| Crystal | Case | Theory | Remark | Apparent barrier (transition state vs. separated reactants) [eV] |
|---|---|---|---|---|
| amine-functionalized monoclinic HfO2(001) bearing 3.8 bridging NH2 and 3.8 bridging OH groups per square nanometer | reaction Ru(tmm)(CO)3 → Ru(tmm)(CO)2* + CO (Ru(tmm)(CO)3 = tricarbonyl(trimethylenemethane)ruthenium), 1.06 nm² cell | rev-vdW-DF2//r²SCAN+rVV10 | r2SCAN+rVV10 missed its lab check on barriers; a lower path may exist; the slab has a lower form | 1.21 |